DFT results

LaNiIr (Imma) was studied in r2SCAN meta-GGA, where its field gradient Vzz (Ir) equals -29.5 ×10²¹ V/m², its field gradient's asymmetry (Ir) equals 0.29, its quadrupole coupling size (Ir) equals 583 MHz and its highest NQR line (Ir) equals 295 MHz. Pd7Ag (Fm-3m) was studied in r2SCAN meta-GGA, where its universal anisotropy index equals 1.2.